DFT results

crystal  space group  system  theory  remark  result
Si dangling bond (backed by two Si and one O) near the interface of SiO2 on Si(001) under 1.5% biaxial tension  -  0.8 Å into the Si from interface 2  TASK  one site in one model; the same calculation in HSE06 failed its lab check  energy of the +1/0 charge transition level above the valence-band maximum of silicon 0.21 eV
the reaction SiI2N(CH3)2* → N(CH3)2* + SiI2* on Si-terminated TiSi(210) (axes b < c < a)  -  -  harmonic transition-state theory on r2SCAN+rVV10//rev-vdW-DF2  the same calculation in rev-vdW-DF2 missed its lab check on barriers; the barrier may be too low, as DFT didn't follow the whole path  200 °C forward rate constant, log10(k/s⁻¹) -3.8; 300 °C forward rate constant, log10(k/s⁻¹) -1.0; 400 °C forward rate constant, log10(k/s⁻¹) 0.9
gas-phase reaction MoO2Br2 + cyclo[CH2SiH2CH2SiH2] → MoO2(CH2SiH2CH2SiH2Br)Br  -  second reactant: a molecular model of a carbosilane ring of two Si; surface modeled: a low-k organosilicate  transition-state theory with Eckart tunneling on r2SCAN-D4//ωB97X-D3(BJ)  not checked against measurements  log₁₀ of the second-order rate constant (cm³ molecule⁻¹ s⁻¹) in the infinite-pressure limit at 100 °C -34.2; log₁₀ of the second-order rate constant (cm³ molecule⁻¹ s⁻¹) in the infinite-pressure limit at 200 °C -30.2; log₁₀ of the second-order rate constant (cm³ molecule⁻¹ s⁻¹) in the infinite-pressure limit at 300 °C -27.6; log₁₀ of the second-order rate constant (cm³ molecule⁻¹ s⁻¹) in the infinite-pressure limit at 400 °C -25.7
Re adatom on substrate-free graphene with a V$_2$ (divacancy) defect  -  -  r2SCAN+rVV10  this method missed its lab check  E$_f$ at the lowest-energy site (μ_Re = bulk Re) -0.43 eV; energy change on moving one Re atom from the bulk to the transition state for crossing the sheet 1.10 eV; energy at the global minimum site vs. adatom on the pristine sheet -8.23 eV; saddle-point energy for permeation through the sheet, relative to an adatom on the pristine sheet -6.69 eV
gas-phase reaction Ge(OEt)4 → GeH(OEt)3 + MeCHO  -  -  ωB97M-V//PBE0-D3(BJ)  not checked against measurements  one-step activation enthalpy at 298 K 254.7 kJ/mol; Δ‡G (one step, 298 K, 1 bar) 257 kJ/mol; Δ‡G (one step, 500 K, 1 bar) 257 kJ/mol; Δ‡G (one step, 700 K, 1 bar) 257 kJ/mol
free-standing (010) slab of polar orthorhombic (Pca21) Hf$_{0.5}$Zr$_{0.5}$O$_2$ with 8 cation layers  -  polar axis c, Hf and Zr in alternate planes, with 2 × (O replaced by 2 F) on each face per 27 Å² cell  one-shot HSE06 on r2SCAN+rVV10 orbitals and geometries  this method missed its lab check; the k-mesh can miss a band edge  mean bulk-based ionization potential (IP) of the top and bottom surfaces 8.56 eV
amorphous InGaZnO_x (In/Ga/Zn molar ratio 1/3/2)  -  O atom (bonded to 1 Ga and 2 Zn; 3.97 Å from the defect) at interstitial H (charge -1; as a hydroxyl; nearest metals Ga at 2.5 Å, Zn at 2.5 Å, Ga at 2.6 Å, In at 3.0 Å and Zn at 3.4 Å)  LAK on r2SCAN geometries  such values missed their lab check; a learned potential made the glass; metals trap two of the electrons, and in HSE06 such forms are almost never as stable as charge +1  ¹⁷O C_Q 5.04 MHz
aminated m-HfO$_2$(001) with 3.8 bridging NH$_2$ and 3.8 bridging OH per nm²  -  etch step *Hf + *NH2 + HCl(g) → *Hf-Cl + NH3(g) (HCl turning NH2 into NH3), 1.06 nm² cell  HSE06-D3(BJ)//r2SCAN+rVV10  not checked against measurements; the surface is metastable, as it has a lower form  pre-reaction adsorption energy, negative for a bound state -0.37 eV; energy of reaction between the separated reactants and the separated products -0.29 eV; lowest reaction energy found among the sites, separated reactants to separated products -0.63 eV; reaction energy to the adsorbed products, referenced to the separated reactants, excluding desorption -1.46 eV
α-cristobalite SiO2(101) with 4.9 NH2 per nm²  -  band of the N-H stretch of weakly hydrogen-bonded NH2 bonded to Hf and Si (one mode per cell) at the reacting site after the step N-H* + Hf(NEtMe)4 → N-Hf(NEtMe)3* + HNEtMe, 1.6 nm² cell  PBEsol  not checked against measurements; one of several forms of this termination; the product may have lower forms; rough, from few k-points  per-cell infrared absorption intensity summed over x and y in the surface plane 510 km/mol
NbSi$_2$ (niobium disilicide)  P6$_2$22  point defect Si$_\text{i}$, in an open site, not as a dumbbell, lowest such form found  PBEsol + dilute-defect thermodynamics  not checked against measurements  apparent defect formation energy at 300 °C, stoichiometric composition 3.40 eV; apparent activation energy of defect formation at 300 °C for a 0.2 at.% Nb excess 4.53 eV; apparent activation energy of defect formation at 300 °C for a 0.2 at.% Si excess 2.33 eV
interstitial Ga atom located within the sheet of suspended monolayer GaS  -  -  HSE06  the defect holds the carrier little better than the perfect sheet does; such values missed their lab check  double donor level (+1/+2) above E$_v$ -0.64 eV; double donor level (+1/+2) below E$_c$ 3.88 eV; (+2/+1) charge transition level relative to the vacuum level -7.42 eV
wurtzite-structure GaN with 8.33% of its cation sites occupied by B  -  (0001) film at +1% biaxial strain, one quasi-random Ga44B4N48 cell  PBEsol  not checked against measurements  thickness-extensional coupling factor squared, k_t² 1.5 %